Computed values

We ran HSE06+D3(BJ) on HfVPb$_3$S$_{10}$ [P3m1] (on the lattice of HfVSn3S10) and found that its max. atomic spin moment m$_s$ is 1.215 μB.